DFT results

When the reaction Ir(Me-amd)(CO)2* → Ir(Me-amd)(CO)* + CO* on Ir(111) precovered with 6.2 CH3 per nm² (1.61 nm² cell, Me-amd: N,N'-dimethylacetamidinate) is calculated with harmonic transition-state theory on rev-vdW-DF2 (remark: this method missed its lab check on clean surfaces' barriers; may be too fast, as any rise to the separated fragments isn't counted), the log10 of the forward rate constant in s⁻¹ (200 °C) is 10.0, the log10 of the forward rate constant in s⁻¹ (300 °C) is 10.7, the log10 of the forward rate constant in s⁻¹ (400 °C) is 11.1 and the log10 of the reaction probability per collision from the gas (300 °C, if the layer doesn't block it) is 0.0.

When the surface reaction RhCl3(ads) + B(ads) → RhCl2(ads) + BCl(ads) on Rh(111) bearing 23.8 preadsorbed B per nm² (periodic surface cell of 1.01 square nanometres) is calculated with harmonic transition-state theory on RPBE//rev-vdW-DF2 (remark: the surface itself rearranges; the layer rearranges into a lower form than its reference; an adsorbed state may be short-lived; it may split as it lands; the layer has a lower arrangement that the search missed; the barrier may be too high, as the path starts above the reactants' lowest state; may be too fast, as any rise to the separated fragments isn't counted), the log10 of the forward rate constant in s⁻¹ (200 °C, per site at unit coverages) is -3.1, the log10 of the forward rate constant in s⁻¹ (300 °C, per site at unit coverages) is -0.4 and the log10 of the forward rate constant in s⁻¹ (400 °C, per site at unit coverages) is 1.4.

We ran harmonic transition-state theory on r2SCAN+rVV10//rev-vdW-DF2 on the reaction Ru(chd)(CO)3* → Ru(chd)(CO)2* + CO* on Ru(0001) precovered with 3.8 CO per nm² (1.59 nm² cell, chd: 1,3-cyclohexadiene) (remark: the same calculation in rev-vdW-DF2 missed its lab check on clean surfaces' barriers; may be too fast, as any rise to the separated fragments isn't counted) and found that its log10 of the forward rate constant in s⁻¹ (200 °C) is 12.1, its log10 of the forward rate constant in s⁻¹ (300 °C) is 12.4, its log10 of the forward rate constant in s⁻¹ (400 °C) is 12.6 and its log10 of the reaction probability per collision from the gas (300 °C, if the layer doesn't block it) is 0.0.